First-principles data

Crystal & Case & Method & La-O(carboxyl) bond order (Wiberg) & Minimum La–water Wiberg bond order & Maximum lanthanum–water bond order (Wiberg) \\
\hline
aqueous species La(C₄H₅O₆)(H₂O)₇²⁺ & square antiprismatic, singlet, ligand bound by 1 carboxyl O, protonated at alcohol O ×2 and carboxyl O; ligand, in any protonation state: L-tartrate & ωB97M-V/SMD//B3LYP-D4 with no outer waters & 0.32 & 0.25 & 0.27 \\